BaAs [P-62m]; DFT-PBEsol (remark: doubtful: the gap is so narrow that the bands may be inverted); conduction-band effective mass 0.25 mₑ
monoclinic Na2HgF4 [C2/m]; vdW-DF3-opt2; conduction-band effective mass 0.68 mₑ
rhombohedral Na2TeI6 [R-3]; DFT (LDA) (remark: doubtful); conduction-band effective mass 2.00 mₑ
monoclinic SrMg3SnN4 [Cm]; DFT (r2SCAN); conduction-band effective mass 0.21 mₑ
rhombohedral Y2CBr2 [R-3m]; optB88-vdW; conduction-band effective mass 0.49 mₑ
trigonal Y2CI2 [P-3m1]; r2SCAN+rVV10; conduction-band effective mass 0.47 mₑ
monoclinic Mg2CdZn5O8 [Pm]; AM05; conduction-band effective mass 0.18 mₑ
tetragonal K2SBr5Cl [I4mm]; WC; conduction-band effective mass 0.32 mₑ
monoclinic CaH4O2BrCl [Cm]; MN15-L; conduction-band effective mass 0.54 mₑ
orthorhombic BaSrBi2O5 [Pnma]; DFT (r2SCAN); conduction-band effective mass 0.59 mₑ
scheelite-type SrMoO4 [I41/a]; DFT (r2SCAN); conduction-band effective mass 2.48 mₑ
monoclinic Y2STeSe [Cm]; rev-vdW-DF2 (remark: doubtful); conduction-band effective mass 0.60 mₑ
orthorhombic K4Ag2Au2SeS3 [Imm2]; DFT (r2SCAN); conduction-band effective mass 0.29 mₑ
triclinic Cu3NiV4O14 [P1]; hybrid DFT (HSE06); conduction-band effective mass 3.93 mₑ
tetragonal Cs2SnCl3Br [I4mm]; DFT-PBEsol; conduction-band effective mass 0.24 mₑ
triclinic MnTa2F12 [P-1]; HSEsol (remark: doubtful); conduction-band effective mass 4.19 mₑ
orthorhombic MgHg2Te3 [Cmc21]; DFT (r2SCAN); conduction-band effective mass 0.07 mₑ
monoclinic Sb6S4Se2Te3 [Cm]; HSE12s; conduction-band effective mass 0.20 mₑ
rhombohedral W3TeO12 [R-3]; DFT-PBEsol (remark: doubtful); conduction-band effective mass 0.61 mₑ
tetragonal RbKNa2Se2 [P4mm]; vdW-DF3-opt2; conduction-band effective mass 0.23 mₑ
trigonal BaSr3Zn3F14 [P31m]; DFT (r2SCAN); conduction-band effective mass 0.57 mₑ
monoclinic HfTeSe4 [P2/m], 2D sheet, 3-layer-thick film; HSE06+D3(BJ); conduction-band effective mass 0.17 mₑ
rhombohedral RbNaTlBi [R3m]; rev-vdW-DF2; conduction-band effective mass 0.29 mₑ
monoclinic B8P2As2BiSb3 [Pm]; DFT (r2SCAN) (remark: doubtful); conduction-band effective mass 0.31 mₑ
monoclinic Ba2Ge2AsP3 [C2]; DFT-PBEsol (remark: doubtful: the gap is so narrow that the bands may be inverted); conduction-band effective mass 0.32 mₑ
monoclinic AlB2P2As [C2]; vdW-DF3-opt1; conduction-band effective mass 0.31 mₑ
monoclinic Na2Li2HfO4 [C2/m]; DFT-PBEsol; conduction-band effective mass 0.55 mₑ
orthorhombic CsAg2Cl3 [Cmcm]; DFT-PBEsol; conduction-band effective mass 0.43 mₑ
Pb4SnGeBr12 [C2/m]; DFT (LDA); conduction-band effective mass 0.47 mₑ
tetragonal Li2MgTiO4 [I-4m2]; DFT-PBEsol (remark: doubtful); conduction-band effective mass 0.74 mₑ
triclinic ZrS2IBr [P-1]; TM; conduction-band effective mass 2.17 mₑ
trigonal Ba3Mg5ZnSb6 [P31m]; DFT (r2SCAN); conduction-band effective mass 0.33 mₑ